formula & symmetry & case & method & remark & result & experimental value \\
\hline
copper aluminum ditelluride (CuAlTe$_{2}$) & #122 & - & r2SCAN & - & lattice constant a 6.068 Å; lattice constant c 11.92 Å & a = 5.976, c = 11.8 Å (chalcopyrite, 298 K) \\
Ni$_{2}$Co$_{3}$O$_{8}$ & #12 & (100)-oriented surface, 4.4 Å film & r2SCAN+rVV10 & doubtful: it includes the strain energy of another functional's geometry & surface energy 1.15 J/m² & - \\
AlZr$_{2}$N & #12 & - & PBEsol & - & volume 16.1 Å³ per atom & - \\
WSn3S5Se3 & Cm & neutral W-on-Sn antisite (next to 5 S and 1 Se), 24-atom cell & rev-vdW-DF2 & - & density of states within about 0.4 eV of the Fermi level 0.266 states/eV per atom & - \\
SnCdPb$_{2}$Se$_{4}$ & #10 & neutral Se-on-Cd antisite defect, 32-atom cell, from the pure elements & HSE06 & doubtful: it includes the strain energy of another functional's geometry & formation energy 2.15 eV & - \\
Sn$_{6}$CuAu$_{3}$Ni$_{2}$ & #162 & (11$\bar{2}$0)-oriented surface, 7.2 Å film & HSE06 & - & calculated band gap 0.00 eV & - \\
CoMnVSi & #216 & - & optPBE-vdW & doubtful: it includes the strain energy of another functional's geometry & formation energy -0.42 eV per atom & - \\
Tl$_{2}$CaO$_{4}$ & #63 & Mg replacing Ca, 1 in 6 & r2SCAN+SOC & doubtful: it includes the strain energy of another functional's geometry & substitution energy 1.87 eV & - \\